DFT results

According to r2SCAN, the TaIrRh(10$\bar{1}$0) surface in P6$_3$/mmc (3.8 Å thick layer) has a mean distance to the nearest neighbour of 2.420 Å, a distance between the film's outermost nuclei of 2.675 Å and a shortest distance between two atoms of 2.265 Å.
According to r2SCAN, the YPtAu$_2$(100) surface in I4/mmm (6.1 Å thick layer) has a mean distance to the nearest neighbour of 2.910 Å, a distance between the film's outermost nuclei of 4.187 Å and a shortest distance between two atoms of 2.843 Å.
According to PBEsol, a (110) film of Rh5Ni (about 8 Å thick ({100} on the underlying cubic axes), with Co for the outermost Ni) has a mean distance to the nearest neighbour of 2.544 Å, a height between the outermost atoms of 5.565 Å and a distance from a replaced site to the nearest atom of the rest of the film of 2.459 Å.
At the r2SCAN level, the MnFe$_2$Co(110) surface in Pmm2 (7.9 Å thick layer) shows a mean distance to the nearest neighbour of 2.404 Å, a distance between the film's outermost nuclei of 6.988 Å and a shortest distance between two atoms of 2.357 Å.
At the r2SCAN level, the Fe$_2$Co$_3$Ge(10$\bar{1}$0) surface in P$\bar{3}$m1 (3.4 Å thick layer) shows a mean distance to the nearest neighbour of 2.339 Å, a distance between the film's outermost nuclei of 2.324 Å and a shortest distance between two atoms of 2.213 Å.
According to r2SCAN, the SrNi$_2$Ga$_2$(101) surface in I4/mmm (11.5 Å thick layer) has a mean distance to the nearest neighbour of 2.451 Å, a distance between the film's outermost nuclei of 10.44 Å and a shortest distance between two atoms of 2.272 Å.
According to HSE06+D3, a sheet of Y2CI2 in P-3m1 (2 layers) has a mean distance to the nearest neighbour of 2.779 Å, a height between the outermost atoms of 17.50 Å and a mean spacing of the layers of 10.59 Å.
At the r2SCAN+D3(BJ) level, a 2D form of arsenic (As) in P$\bar{3}$m1 (4 monolayers) shows a mean distance to the nearest neighbour of 2.475 Å, a height between the outermost atoms of 15.22 Å and a mean spacing of the layers of 4.617 Å.
According to r2SCAN, the (100) surface of Pd6SnTe2 in I4mm (4.0 Å film) has a mean distance to the nearest neighbour of 2.629 Å, a distance between the film's outermost nuclei of 3.170 Å and a shortest distance between two atoms of 2.592 Å.
At the r2SCAN level, the (10-10) surface of MgCuP in P63mc (3.4 Å film) shows a mean distance to the nearest neighbour of 2.314 Å, a distance between the film's outermost nuclei of 1.947 Å and a shortest distance between two atoms of 2.173 Å.
According to HSE06, the Ba$_2$SnTe$_3$(001) surface in C2/c (13.6 Å thick layer) has a mean distance to the nearest neighbour of 3.134 Å, a distance between the film's outermost nuclei of 12.16 Å and a shortest distance between two atoms of 2.927 Å.
According to r2SCAN, the CoZnSn(010) surface in Ama2 (8.1 Å thick layer) has a mean distance to the nearest neighbour of 2.458 Å, a distance between the film's outermost nuclei of 7.068 Å and a shortest distance between two atoms of 2.375 Å.
According to HSE06, the ordered PbS$_{0.2}$Se$_{0.6}$Te$_{0.2}$(010) surface in Cm (8.7 Å thick layer) has a mean distance to the nearest neighbour of 2.827 Å, a distance between the film's outermost nuclei of 7.064 Å and a shortest distance between two atoms of 2.718 Å.
According to PBEsol, the ordered SrMg$_{0.8}$Zn$_{0.2}$(101) surface in P4/mmm (8.0 Å thick layer) has a mean distance to the nearest neighbour of 3.252 Å, a distance between the film's outermost nuclei of 7.473 Å and a shortest distance between two atoms of 2.559 Å.
At the PBEsol level, the RbCrF$_6$(11$\bar{2}$0) surface in R$\bar{3}$ (11.3 Å thick layer) shows a mean distance to the nearest neighbour of 1.907 Å, a distance between the film's outermost nuclei of 10.32 Å and a shortest distance between two atoms of 1.748 Å.
At the r2SCAN level, the (11-20) surface of NiCuAl3 in R3m (6.9 Å film) shows a mean distance to the nearest neighbour of 2.438 Å, a distance between the film's outermost nuclei of 5.605 Å and a shortest distance between two atoms of 2.334 Å.
According to r2SCAN, the Y$_3$Sc$_7$(110) surface in C2/m (9.0 Å thick layer) has a mean distance to the nearest neighbour of 3.165 Å, a distance between the film's outermost nuclei of 7.806 Å and a shortest distance between two atoms of 3.101 Å.
According to r2SCAN, the Ti$_3$Co$_2$Al$_3$(10$\bar{1}$0) surface in P$\bar{6}$2m (5.8 Å thick layer) has a mean distance to the nearest neighbour of 2.424 Å, a distance between the film's outermost nuclei of 4.556 Å and a shortest distance between two atoms of 2.303 Å.
According to r2SCAN, the Cs$_2$Te$_3$(110) surface in Cmc2$_1$ (6.9 Å thick layer) has a mean distance to the nearest neighbour of 3.179 Å, a distance between the film's outermost nuclei of 5.814 Å and a shortest distance between two atoms of 2.777 Å.
At the PBEsol level, a (100)-cut slab of platinum monoboride (PtB) (approximately 8 Å thick, with Co on the outermost Pt sites) shows a mean distance to the nearest neighbour of 1.874 Å, a height between the outermost atoms of 5.346 Å and a distance from a replaced site to the nearest atom of the rest of the film of 1.948 Å.
According to HSE06, the TlCoBiCl$_6$(11$\bar{2}$0) surface in P312 (6.7 Å thick layer) has a mean distance to the nearest neighbour of 2.431 Å, a distance between the film's outermost nuclei of 8.360 Å and a shortest distance between two atoms of 2.246 Å.
According to r2SCAN, the BaPtZnIn(11$\bar{2}$0) surface in R3m (6.7 Å thick layer) has a mean distance to the nearest neighbour of 2.752 Å, a distance between the film's outermost nuclei of 5.129 Å and a shortest distance between two atoms of 2.521 Å.
At the r2SCAN level, the (001) surface of WRu12 in Im-3 (3.6 Å film) shows a mean distance to the nearest neighbour of 2.384 Å, a distance between the film's outermost nuclei of 2.348 Å and a shortest distance between two atoms of 2.342 Å.
According to r2SCAN, the Y$_2$PdGa(110) surface in P4/mmm (4.9 Å thick layer) has a mean distance to the nearest neighbour of 2.869 Å, a distance between the film's outermost nuclei of 2.719 Å and a shortest distance between two atoms of 2.808 Å.
According to HSE06, the (110) surface of Ba2Se3 in I41md (10.7 Å film) has a mean distance to the nearest neighbour of 2.850 Å, a distance between the film's outermost nuclei of 10.98 Å and a shortest distance between two atoms of 2.383 Å.
At the PBEsol level, the (100) surface of CaCoMnGe2 in I-4m2 (7.9 Å film) shows a mean distance to the nearest neighbour of 2.461 Å, a distance between the film's outermost nuclei of 6.322 Å and a shortest distance between two atoms of 2.305 Å.
At the HSE06 level, the Mg$_2$Si$_3$O$_8$(110) surface in C2/m (9.4 Å thick layer) shows a mean distance to the nearest neighbour of 1.730 Å, a distance between the film's outermost nuclei of 9.047 Å and a shortest distance between two atoms of 1.563 Å.
At the PBEsol level, the NpAsTe(100) surface in P4/nmm (10.1 Å thick layer) shows a mean distance to the nearest neighbour of 2.908 Å, a distance between the film's outermost nuclei of 8.520 Å and a shortest distance between two atoms of 2.722 Å.
According to r2SCAN, the Sc$_5$Bi$_4$Te(100) surface in I4/m (9.3 Å thick layer) has a mean distance to the nearest neighbour of 2.898 Å, a distance between the film's outermost nuclei of 8.947 Å and a shortest distance between two atoms of 2.819 Å.
According to PBEsol, the (110) surface of TiMnFePt in F-43m (6.4 Å film) (remark: doubtful) has a mean distance to the nearest neighbour of 2.488 Å, a distance between the film's outermost nuclei of 4.481 Å and a shortest distance between two atoms of 2.356 Å.
According to r2SCAN, the YScInAl(110) surface in F$\bar{4}$3m (7.5 Å thick layer) has a mean distance to the nearest neighbour of 3.053 Å, a distance between the film's outermost nuclei of 5.790 Å and a shortest distance between two atoms of 2.979 Å.
According to r2SCAN, the SrCaAuN(110) surface in Cmcm (10.8 Å thick layer) has a mean distance to the nearest neighbour of 2.506 Å, a distance between the film's outermost nuclei of 9.686 Å and a shortest distance between two atoms of 2.263 Å.